First-principles data

Task: estimate the r²SCAN on HSE06 geometries result for a complex of Mg on the In site and Zr on the In site (Mg_{In}–Zr_{In}) in bixbyite diindium trioxide (charge +1, spin 1/2, on the In site with 6 O at a mean 2.18 Å and the In site with 6 O at a mean 2.19 Å, about C1 symmetry, nucleus: In with 6 O at 2.13 to 2.19 Å, 2.19 Å from the atom with the most spin) (remark: the isotropic part lacks core polarization).
Answer: A_iso(¹¹⁵In) -162 MHz and b(¹¹⁵In) (A∥ = a + 2b) -3.78 MHz

Q: What does DD-PBE0 on HSE06 geometries give for a complex of substitutional In and substitutional Se (In_{Si}–Se_{Si}) in elemental silicon (charge 0, spin 1/2, about C3v symmetry, nucleus: In with 3 Si at 2.51 Å and 1 Se at 2.74 Å, part of the defect, 4.12 Å from the atom with the most spin) (remark: probably depends on the cell's size; the isotropic part lacks core polarization)?
A: The A_iso(¹¹⁵In) is 15.9 MHz and the b(¹¹⁵In) (A∥ = a + 2b) is 6.50 MHz.

Task: estimate the r²SCAN on HSE06 geometries result for a complex of In on the Hf site and Ta on the Hf site (In_{Hf}–Ta_{Hf}) in monoclinic hafnium(IV) oxide [P21/c] (charge +1, spin 1/2, about C1 symmetry, nucleus: In with 7 O at 2.11 to 2.37 Å, part of the defect, 2.2 Å from the atom with the most spin) (remark: the isotropic part lacks core polarization).
Answer: A_iso(¹¹⁵In) -70.8 MHz and b(¹¹⁵In) (A∥ = a + 2b) -1.67 MHz

Task: estimate the r²SCAN on HSE06 geometries result for Se on P's site next to a vacancy of In in zinc-blende InP [F-43m] (charge -1, spin 1/2, about Cs symmetry, nucleus: In with 4 P at 2.55 to 2.57 Å, 2.55 Å from the atom with the most spin) (remark: the isotropic part lacks core polarization; in a test radical the isotropic part was over 25% off the all-electron value).
Answer: A_iso(¹¹⁵In) -86.3 MHz and b(¹¹⁵In) (A∥ = a + 2b) -1.35 MHz